Computed values

We ran HSE06 on TiVMo2N4 in P3m1, trigonal and found that its N(E) within ~0.2 eV of E_F is 0.364 states/eV per atom.
When W replacing Mo (WMo) in Ta3Mo2Rh in P4/mmm, tetragonal (1 in 8) is calculated with r2SCAN, the a-axis lattice constant is 3.221 Å, the unit cell dimension c is 9.537 Å, the ⟨d⟩ from the doped site to its 14 NNs is 2.963 Å and the relative change in mean atomic volume is 0.104 %.
When the (110) surface of Ta2SnO6 in C2/m (10.6 Å film) is calculated with HISS+SOC, the IP is 8.26 eV.
When LiVF4 in Cmmm, orthorhombic is calculated with PBEsol+DMFT, the largest paramagnetic-state d-shell local moment at long times is 1.966 Bohr magnetons and the maximum short-time (τ = 0) d-shell moment is 2.085 Bohr magnetons.
We ran HSE06+D3(BJ) on CdI2-type titanium ditelluride and found that its N(E) within ~0.4 eV of E_F is 0.284 states/eV per atom.
When the (100) surface of LaPt2ZnSi in P4/nmm (6.3 Å film) is calculated with rev-vdW-DF2 (remark: doubtful: it includes the strain energy of another functional's geometry), the surface energy is 1.33 J/m2.
We ran PBEsol on the (10-10) surface of NiWP2 in P63/mmc, hexagonal (5.7 Å film) and found that its N(E) within ~0.2 eV of E_F is 0.682 states/eV per atom.
When a neutral In vacancy (VIn) in BaIn4Ga3 in P4/mmm, tetragonal (32-atom cell, from the pure elements) is calculated with PET-OMat-S (machine-learned potential), the formation energy is 0.64 eV.
When a neutral Sr vacancy (VSr) (site 1 of 2) in SrBiO3 in R3, rhombohedral (30-atom cell, from the pure elements) is calculated with rSCAN (remark: doubtful: it includes the strain energy of another functional's geometry), the formation energy is 7.73 eV.
When GdHg in Pm-3m, cubic is calculated with PBEsol+SOC, the N(E) within ~0.2 eV of E_F is 1.569 states/eV per atom, the maximum site-projected spin moment is 6.855 Bohr magnetons and the maximum magnitude of the site-projected orbital moment is 0.087 Bohr magnetons.
We ran r2SCAN on Ta15W in Pm-3m, cubic and found that its a-axis lattice constant is 6.592 Å.
When the (110) surface of RhPt5 in P4/mmm, tetragonal (5.8 Å film) is calculated with r²SCAN+SOC (remark: doubtful: it includes the strain energy of another functional's geometry), the surface energy is 2.13 J/m2.